Simulation summary

## a single Sn adatom on monolayer MoTe2
r²SCAN+rVV10 results
remark: functionals disagree on its spin
distance to the nearest Te atom (at its lowest site): 2.83 Å
height above the clean surface's outermost atom (at its lowest site): 2.74 Å
Bader charge (at its lowest site): 0.14 e
magnitude of its Hirshfeld spin moment (at its lowest site): 1.36 μB